Simulation summary

A boron–fluorine defect pair (B_Si–F_i) in 4H-carborundum (space group No. 186) (4H polytype, charge -1, spin 1/2, on the quasi-cubic site of Si, about C1 symmetry, nucleus: C with 4 Si at 1.83 to 1.90 Å, 2.57 Å from the atom with the most spin) was studied in HSE06 (remark: this charge is never the stable one), where its isotropic ¹³C hyperfine coupling a equals 33.7 MHz, its axial ¹³C hyperfine coupling b (A∥ = a + 2b) equals 3.37 MHz, its net spin on the atom (in its Voronoi cell) equals 0.034 electrons, its net s spin on the atom (in its PAW sphere) equals 0.005 electrons and its net p spin on the atom (in its PAW sphere) equals 0.015 electrons. Substitutional rhenium (ReC) in diamond (carbon) (charge 0, spin 1/2, about D2d symmetry, nucleus: C with 3 C at 1.51 Å and 1 Re at 1.85 Å, 1.85 Å from the atom with the most spin, mean of 4 alike) was studied in PBEsol on HSE06 geometries, where its isotropic ¹³C hyperfine coupling a equals -11.1 MHz, its axial ¹³C hyperfine coupling b (A∥ = a + 2b) equals 0.81 MHz and its net spin on the atom (in its Voronoi cell) equals 0.023 electrons.